1. wurtzite AlP (P63mc): PBEsol, fully quasi-harmonic fully quasi-harmonic average linear thermal expansivity at room temperature using the PBEsol functional 3.0 ppm/°C; vs expt.: AlP (zinc blende, F-43m): linear thermal expansion coefficient = 4.5 10⁻⁶/K
2. zinc-blende ZnSe (F-43m): DFT (PBEsol) fully quasi-harmonic average linear thermal expansivity at room temperature using the PBEsol functional 7.7 ppm/°C, fraction of the positive thermal expansion canceled by negative-Grüneisen modes at room temperature (PBEsol) 21 %; vs expt.: linear thermal expansion coefficient = 7.2 10⁻⁶/K (300 K)